crystal & case & theory & remark & result \\
\hline
bond scission in SiBr$_{3}$Cl* yielding SiBr$_{3}$* + Cl* on hexagonal MoSi$_{2}$(10$\bar{1}$1) terminated by Si atoms & - & rev-vdW-DF2 & not checked against measurements; the surface itself rearranges & surface reaction energy ΔE, each adsorbate in its own cell -0.95 eV \\
the reaction cyclo[CCH(O)CHCHCH]* → cyclo[C(O)CCHCHCH]* + H* on Cu(111) & - & RPBE//rev-vdW-DF2 & not checked against measurements & surface reaction energy ΔE, each adsorbate in its own cell 0.10 eV \\
RuAl(110) at a terrace Br density of 1.0 per nm² & etch step *AlBr2 + *Br → AlBr3(g) (the Al is an adatom, and takes Br from the terrace), cell area 1.00 nm² & r2SCAN+rVV10 & not checked against measurements; r2SCAN+rVV10's magnetism here may be an artefact; the initial surface has a lower form & ΔE$_{rxn}$ including desorption of the products 3.14 eV; reaction energy with the product kept adsorbed in its lowest-energy geometry found -0.03 eV \\
a-InGaZnO$_{4}$ at a surface coverage of 6.9 OH/nm² & reaction O-H* + GaCl3 → O-GaCl2* + HCl (first ligand exchange), simulation cell of area 1.16 nm² & r2SCAN+rVV10 & not checked against measurements; one patch of a glass that a learned potential made & E(separated products) − E(separated reactants) -0.88 eV; final-state energy with the by-product desorbed, referenced to the isolated reactants (best site found) -0.97 eV; energy of the adsorbed products relative to the separated reactants, prior to desorption -1.31 eV; E$_{des}$ of the gas-phase product 0.43 eV \\